crystal; space group; case; functional; remark; result; measured
AlCu2GaO4; No. 164; -; MACE-MPA-0 (machine-learned potential); -; volume 10.9 Å³ per atom; -
N6Ti5Zr; No. 12; -; PET-OMat-S (machine-learned potential); -; "shear modulus (Hill average) 145.9 GPa; Young's modulus (Hill average) 368.6 GPa; Poisson's ratio (Hill average) 0.263; longitudinal speed of sound in a polycrystal 8.922 km/s; transverse speed of sound in a polycrystal 5.059 km/s; elastic Debye temperature 775.7 K"; -
ClO4Tl; No. 216; (110)-plane biaxial strain: +0.75%; PBE; -; "energy relative to the unstrained cell -0.060 meV/atom; mean in-plane stress, positive in tension 0.147 GPa"; -
CTeZn3; No. 47; -; PBEsol; doubtful: it includes the strain energy of another functional's geometry; formation energy 0.38 eV per atom; -
theta-Al2O3; No. 12; -; PBE; -; theoretical band gap 4.54 eV; band gap = 7.4 eV (θ)
CsF6RbSn; No. 156; -; PET-MAD-S 1.6 (machine-learned potential); -; volume 18.1 Å³ per atom; -
ordered Sc0.5Al0.5N; No. 166; -; LDA; -; formation energy -1.96 eV per atom; -
Se2V; -; 2D form; MS2; -; ionization energy 5.79 eV; -